Calculated properties

| Crystal | Symmetry | Theory | Result |
|---|---|---|---|
| AlB2-type ScB₂ | - | r2SCAN | width of the clear window above the lowest plasmon 0.00 eV; width of the hyperbolic range of photon energy 0.00 eV; lightness L* 69; least plasma energy over polarisations 5.32 eV; plasmonic quality −ε1/ε2 at 633 nm 0.00 |
| NaZrSe₂ | R-3m | r2SCAN+rVV10 | net moment 0.00 μB/atom |
| BaPtGe | P2₁3 | r2SCAN | width of the hyperbolic range of photon energy 0.00 eV; chroma C* 2; lightness L* 72; redness a* 0.00; yellowness b* -2; least plasma energy over polarisations 2.42 eV |
| SrThAs₂ | R-3m | r2SCAN, of the electrons alone, at long wavelengths | refractive index 3.324; birefringence 0.365 |
| CsK₂Cu₃As₂ | R-3m | r2SCAN+rVV10 | computed Kane energy of the transition across the least direct gap 2.04 eV |
| V₃BN | Cmcm | a learned potential, Reuss's bound at 300 K, on a structure that the potential relaxed and DFT didn't | Reuss bulk modulus at 300 K by a learned potential 263.1 GPa |
| ThNCl | P4/nmm | HSE06 | computed least direct gap 3.99 eV |
| NaBiSe2 | R-3m | r2SCAN+rVV10 | net moment 0.00 μB/atom |
| AgP₈I | P2₁/m | r2SCAN | density-of-states mass of the electrons 0.35 mₑ; electron mass in the lightest direction 0.13 mₑ; electron mass in the heaviest direction 0.99 mₑ; electrons' distance to the next band at their edge 0.39 eV; density-of-states mass of the holes 0.88 mₑ; hole mass in the lightest direction 0.12 mₑ |
| Na₂MgSn | P6₃/mmc | r2SCAN with spin-orbit coupling | band gap by r2SCAN with spin-orbit coupling 0.03 eV; topological band gap by r2SCAN 0.00 eV |
| Ba₂SrSc₂O₆ | I4/mmm | r2SCAN, of the electrons alone, at long wavelengths | refractive index 1.988; birefringence 0.019 |
| LaMgZn | P-62m | linear response in PBEsol | electron-phonon coupling λ 0.56 |
| YThP₂ | R-3m | PBEsol, Reuss's bound at 300 K | Reuss bulk modulus at 300 K by PBEsol 102 GPa |
| KAgTe | P4/nmm | r2SCAN+rVV10 with independent particles and r2SCAN+rVV10's gap | electronic permittivity by independent particles 6.69; spread of the onset of absorption between polarisations 0.44 eV |
| cubic perovskite RbGeI₃ | - | r2SCAN+rVV10 | energy of formation -0.85 eV/atom |
| Nb₂CN | R-3m | r2SCAN | volume 11.1 Å³/atom |